Simulation summary

| Compound | Space group | System | Method | Remark | Result |
|---|---|---|---|---|---|
| AgGa2Se4 | I-4 | zinc incorporated on the gallium sublattice (site 2 of 2), substitution level 1/10 | DFT-r2SCAN | - | DOS within ~0.4 eV of EF 0.641 states/eV per atom |
| CdS(010) slab | Pmmn | d_slab = 6.4 Å | DFT-PBEsol | - | specific surface energy 0.31 J/m² |
| GaAlSe3(11-20) slab | R3c | d_slab = 9.7 Å | DFT-r2SCAN | doubtful: the cells may differ in a second way, such as a distortion that only some of them made, so their differences needn't come from the stated change | electron affinity 4.25 eV |
| PrTeCl | P4/nmm | - | HSEsol | - | calculated largest energy gap near the Fermi level 0.888 eV; calculated gap between the highest occupied and lowest unoccupied levels 0.888 eV; largest on-site spin moment 1.924 μ_B |
| CsRbCd2P2 | P-3m1 | - | PET-MAD-S 1.6 (machine-learned potential) | - | lowest Γ-point phonon frequency excluding acoustic modes (imaginary reported as negative) 45.86 cm^-1 |
| CaV2O5 | P21/m | Hf substituting for Ca, 1 in 4 | DFT-HSE06 | - | substitutional energy 0.88 eV |
| ZrSSe | Pnma | - | mBEEF | doubtful: it includes the strain energy of another functional's geometry | formation energy -1.39 eV/atom |
| Cu2Ni3Sn2 | Cm | (010) surface, 3.9 Å film | DFT-HSE06 | doubtful: it includes the strain energy of another functional's geometry | specific surface energy 1.12 J/m² |
| V5Ru3 | Cmmm | - | PET-OMat-S (machine-learned potential) | - | isotropic shear modulus μ (Hill approximation) 103.1 GPa; Hill Young's modulus EH 268.9 GPa; VRH Poisson's ratio 0.304; polycrystalline longitudinal elastic wave velocity vl 6.525 km s⁻¹; polycrystalline transverse sound velocity 3.461 km s⁻¹; Debye temperature ΘD from the average sound velocity 484.2 K |
| K2LiGaAs2(110) slab | Cmce | d_slab = 14.4 Å | DFT-PBEsol | - | electron affinity 2.52 eV |
| corundum-type V2O3 | R-3c | iron incorporated on the vanadium sublattice, substitution level 1/16 | DFT-r2SCAN | - | DOS within ~0.4 eV of EF 0.469 states/eV per atom; electron spin polarization in an energy window around EF 87.20 %; net spin magnetic moment per cell 33 μ_B; largest on-site spin moment 3.569 μ_B |
| ScHfPd6 | P63/mmc | yttrium incorporated on the scandium sublattice, substitution level 1/4 | PET-OMat-S (machine-learned potential) | - | substitutional energy 0.05 eV |